Calculated properties

GaBiSrO5 in C2/c, n-type carriers by r²SCAN + spin-orbit coupling -> Seebeck coefficient α for a doping density of 1e+18/cm³ at 600 K -462 μV/K, Seebeck coefficient α for a doping density of 1e+19/cm³ at 600 K -268 μV/K, Seebeck coefficient α for a doping density of 1e+20/cm³ at 600 K -105 μV/K
BaGe2O5 (barium digermanate) in Cmce, p-type carriers by HSE06 + spin-orbit coupling -> Seebeck coefficient α for a doping density of 1e+18/cm³ at 600 K 734 μV/K, Seebeck coefficient α for a doping density of 1e+19/cm³ at 600 K 536 μV/K, Seebeck coefficient α for a doping density of 1e+20/cm³ at 600 K 338 μV/K, Seebeck coefficient α for a doping density of 1e+21/cm³ at 600 K 148 μV/K
Mg2AgF5 in Cmcm, p-type carriers by r²SCAN + spin-orbit coupling -> Seebeck coefficient α for a doping density of 1e+18/cm³ at 600 K 804 μV/K, Seebeck coefficient α for a doping density of 1e+19/cm³ at 600 K 606 μV/K, Seebeck coefficient α for a doping density of 1e+20/cm³ at 600 K 407 μV/K, Seebeck coefficient α for a doping density of 1e+21/cm³ at 600 K 208 μV/K
Ruddlesden–Popper antiperovskite Li7O2Br3, p-type carriers by r²SCAN + spin-orbit coupling -> Seebeck coefficient α for a doping density of 1e+18/cm³ at 600 K 797 μV/K, Seebeck coefficient α for a doping density of 1e+19/cm³ at 600 K 599 μV/K, Seebeck coefficient α for a doping density of 1e+20/cm³ at 600 K 401 μV/K, Seebeck coefficient α for a doping density of 1e+21/cm³ at 600 K 211 μV/K
Al2CaGe2O8 in P-3, n-type carriers by HSE06 + spin-orbit coupling -> Seebeck coefficient α for a doping density of 1e+18/cm³ at 600 K -478 μV/K, Seebeck coefficient α for a doping density of 1e+19/cm³ at 600 K -283 μV/K, Seebeck coefficient α for a doping density of 1e+20/cm³ at 600 K -113 μV/K
K3VO3S in P21/m, holes by r²SCAN + spin-orbit coupling (remark: The holes are so heavy that they may hop rather than move in bands, which the calculation assumes) -> Seebeck coefficient α for a doping density of 1e+18/cm³ at 600 K 799 μV/K, Seebeck coefficient α for a doping density of 1e+19/cm³ at 600 K 600 μV/K, Seebeck coefficient α for a doping density of 1e+20/cm³ at 600 K 401 μV/K, Seebeck coefficient α for a doping density of 1e+21/cm³ at 600 K 199 μV/K
Sr5As2P6 in C2/m, n-type carriers by HSE06 + spin-orbit coupling -> Seebeck coefficient α for a doping density of 1e+18/cm³ at 600 K -624 μV/K, Seebeck coefficient α for a doping density of 1e+19/cm³ at 600 K -429 μV/K, Seebeck coefficient α for a doping density of 1e+20/cm³ at 600 K -249 μV/K, Seebeck coefficient α for a doping density of 1e+21/cm³ at 600 K -87 μV/K
SnTeSe4 in P2/m, p-type carriers by HSE06 + spin-orbit coupling -> Seebeck coefficient α for a doping density of 1e+18/cm³ at 600 K 54 μV/K, Seebeck coefficient α for a doping density of 1e+19/cm³ at 600 K 254 μV/K, Seebeck coefficient α for a doping density of 1e+20/cm³ at 600 K 281 μV/K, Seebeck coefficient α for a doping density of 1e+21/cm³ at 600 K 114 μV/K
Bi2WO6 (BWO) in Cmc21, p-type carriers by r²SCAN + spin-orbit coupling -> Seebeck coefficient α for a doping density of 1e+18/cm³ at 600 K 806 μV/K, Seebeck coefficient α for a doping density of 1e+19/cm³ at 600 K 608 μV/K, Seebeck coefficient α for a doping density of 1e+20/cm³ at 600 K 410 μV/K, Seebeck coefficient α for a doping density of 1e+21/cm³ at 600 K 220 μV/K
rock-salt LaP in Fm-3m, holes by r²SCAN + spin-orbit coupling (remark: The undoped crystal's own electrons and holes change the coefficient by 10 μV/K or more up to 10¹⁹ per cm³ at 300 K, up to 10²⁰ at 600 K and up to 10²⁰ at 900 K, and the second set's often at heavier doping and lower temperature too. Those values, of which some even have their sign reversed, hang on the gap, and on giving electrons and holes the same relaxation time. r2SCAN usually makes a gap too narrow. HSE06 gives these bands a gap of 0.07 eV) -> Seebeck coefficient α for a doping density of 1e+18/cm³ at 600 K -62 μV/K, Seebeck coefficient α for a doping density of 1e+19/cm³ at 600 K -23 μV/K, Seebeck coefficient α for a doping density of 1e+20/cm³ at 600 K 183 μV/K, Seebeck coefficient α for a doping density of 1e+21/cm³ at 600 K 120 μV/K
Cu2CdSiSe2S2 in Fmm2, electrons by HSE06 + spin-orbit coupling -> Seebeck coefficient α for a doping density of 1e+18/cm³ at 600 K -374 μV/K, Seebeck coefficient α for a doping density of 1e+19/cm³ at 600 K -188 μV/K, Seebeck coefficient α for a doping density of 1e+20/cm³ at 600 K -64 μV/K
Ge2SiO6 in C2/c, n-type carriers by r²SCAN + spin-orbit coupling -> Seebeck coefficient α for a doping density of 1e+18/cm³ at 600 K -495 μV/K, Seebeck coefficient α for a doping density of 1e+19/cm³ at 600 K -299 μV/K, Seebeck coefficient α for a doping density of 1e+20/cm³ at 600 K -125 μV/K